* BN [F-43m], Mn on B's site, charge -1, spin 5/2, about Td symmetry, nucleus: B with 4 N at 1.56 to 1.57 Å, 4.44 Å from the atom with the most spin, mean of 12 alike: hybrid DFT (HSE06) CQ(¹¹B) 0.07 MHz, net unpaired spin inside the atomic Voronoi polyhedron 0.000 electrons